{"compound": "Al3InAsSb3", "space_group": "R3m, No. 160", "method": "DFT-LDA", "E_form [eV atom⁻¹]": -0.21}
{"compound": "Ti2Pt2GePb", "space_group": "R3m, No. 160", "method": "PET-OMAD-S (machine-learned potential)", "E_form [eV atom⁻¹]": -0.69}
{"compound": "ZnPdRhY", "space_group": "F-43m, No. 216", "method": "SevenNet-0 (machine-learned potential)", "E_form [eV atom⁻¹]": -0.70}
{"compound": "Ni6Te3Se", "space_group": "R3, No. 146", "method": "r2SCAN meta-GGA", "E_form [eV atom⁻¹]": -0.19}
{"compound": "RuNb3", "space_group": "P4/mmm, No. 123", "method": "HSE06 hybrid DFT", "remark": "doubtful: it includes the strain energy of another functional's geometry", "E_form [eV atom⁻¹]": -0.32}
{"compound": "SnGe3C2", "space_group": "Cm, No. 8", "method": "mBEEF", "remark": "doubtful: it includes the strain energy of another functional's geometry", "E_form [eV atom⁻¹]": 0.60}
{"compound": "NaAu3HfTe4", "space_group": "P-43m", "method": "MS1", "E_form [eV atom⁻¹]": -0.52}
{"compound": "Al2TaTi3N2", "space_group": "P3m1, No. 156", "method": "PET-MAD-S 1.6 (machine-learned potential)", "E_form [eV atom⁻¹]": -1.18}